## YGaI2Cl2 (P-1), -2% biaxial strain in the (001) plane
r²SCAN results
CBM effective mass: 1.25 m₀

## LuLiS<sub>2</sub> (R-3m, no. 166), -4.5% (0001) biaxial strain, out-of-plane dimension fixed
GGA-PBEsol results
CBM effective mass: 0.35 m₀

## ZnLiNaO<sub>2</sub> (P3m1, no. 156)
HSEsol results
CBM effective mass: 0.32 m₀

## CO<sub>2</sub>-I, +1.5% strain applied along the [110] axis
HSE06+D3 results
CBM effective mass: 0.71 m₀